Computed values

Dy2O3 [Ia-3], Sc on Dy's site, on the 8a site with 6 O neighbours at a mean 2.28 Å | DD-RSH-CAM | distance between Sc and its nearest neighbor O in the 0 charge state: 2.14 Å | Sc off-site displacement, q = 0: 0.00 Å